Simulation summary

crystal	space group	system	method	remark	result
BaSnO3	Pm-3m	cubic perovskite structure, in tension along [111], other stresses relaxed	r²SCAN	past the first instability in r2SCAN	stiffness of the softest long-wavelength acoustic mode at a tensile strain of 12.5% 58.3 GPa; stiffness of the softest long-wavelength acoustic mode at a tensile strain of 20% 36.8 GPa; stiffness of the softest long-wavelength acoustic mode at a tensile strain of 30% 16.1 GPa
zinc-blende ZnS	-	Na(Zn), chemical potentials referenced to the elemental phases	r2SCAN with HSE06 band edges	not checked against measurements	formation energy ΔEf with the Fermi level at the center of the bandgap 0.43 eV; defect charge state q (EF at midgap) -1 e
indium(III) phosphide (InP)	-	v(P)–C(P) pair, charge +1, spin 1/2, about Cs symmetry, nucleus: P with 4 In at 2.54 to 2.59 Å, 2.54 Å from the atom with the most spin, mean of 2 alike	HSE06	this charge is never the stable one	local spin population from Voronoi analysis 0.028 electrons; s-orbital spin population in the atom's PAW sphere 0.001 electrons; PAW-sphere p spin population of the atom 0.011 electrons; atomic d spin population ρd (PAW sphere) 0.001 electrons
α-cristobalite SiO2(101) surface with 4.9 single silanol groups/nm²	-	reaction Si-O-H* + GaMe3 → Si-O-GaMe2* + CH4 (next cycle's ligand exchange; following O-H* + SiCl4 → O-SiCl3* + HCl and then O-SiCl3* + H2O → O-SiCl2(OH)* + HCl and then O-SiCl2(OH)* + H2O → O-SiCl(OH)2* + HCl and then O-SiCl(OH)2* + H2O → O-Si(OH)3* + HCl; the grafted Si is bonded to one O of the surface), lateral cell size 1.63 nm²	transition-state theory on r2SCAN+rVV10	this method missed its lab check on barriers	decadic logarithm of the rate of passage over the barrier (s⁻¹ per empty site) starting from gas at 1 Torr and 100 °C 2.2; decadic logarithm of the rate of passage over the barrier (s⁻¹ per empty site) starting from gas at 1 Torr and 200 °C 1.8; decadic logarithm of the rate of passage over the barrier (s⁻¹ per empty site) starting from gas at 1 Torr and 300 °C 1.6; decadic logarithm of the rate of passage over the barrier (s⁻¹ per empty site) starting from gas at 1 Torr and 400 °C 1.5; log10 k for the surface reaction of the adsorbed reactant (k in s⁻¹, 100 °C) 4.1; log10 k for the surface reaction of the adsorbed reactant (k in s⁻¹, 200 °C) 6.0
Mn at the coincidence interface of Ir(111) with N-terminated wurtzite AlN(000-1)	-	one solute atom per 0.77 nm², matched at 4:3 surface cells, rotated by 30°, AlN strained by 1% and 1%	PBEsol	not checked against measurements; an idealized interface, with no sites tried inside the AlN	energy change on moving the solute from a substitutional site in bulk Ir to the most stable segregation site -0.21 eV
4H-SiC	P63mc	Al on Si's site next to Mg on Si's site, 4H polytype, charge -1, spin 1, on the hexagonal site of Si and the quasi-cubic site of Si, about Cs symmetry, nucleus: Si with 4 C at 1.82 to 1.90 Å, 1.82 Å from the atom with the most spin, mean of 2 alike	DD-PBE0 on HSE06 geometries	-	local spin population from Voronoi analysis 0.007 electrons
amorphous In-Ga-Zn oxide (In:Ga:Zn = 3:1:1)	-	In atom (bonded to 6 O; to 5 O without the defect; 3.85 Å from the defect) at interstitial H (charge +1; as a hydroxyl; nearest metals In at 2.3 Å, In at 2.6 Å, In at 2.7 Å, In at 2.9 Å and In at 3.3 Å)	r²SCAN	not checked against measurements; a learned potential made the glass; includes a lasting rearrangement of the glass; without the cell's charged background, about 0.2 eV higher per unit of positive charge; with the core hole its sign may differ	In 1s binding energy shift without final-state effects, relative to the In average in the defect-free film -0.12 eV; initial-state In 1s core-level shift (CLS) from the same atom's binding energy in the pristine structure -0.05 eV
o-hafnia	Pca2_1, #29	Ti(Hf)–Si(Hf) pair, charge -3, spin 3/2, about C1 symmetry, nucleus: Ti with 7 O at 2.19 to 2.40 Å, part of the defect and with the most spin	DD-PBE0 on HSE06 geometries	transition-metal guests' couplings missed their lab check; a state with opposed spins is lower; the ground state is unsure; the electron may be partly the host's own; the orbital term is left out, and may be large	A_dip(⁴⁷Ti) (A∥ = A_iso + 2A_dip) -1.60 MHz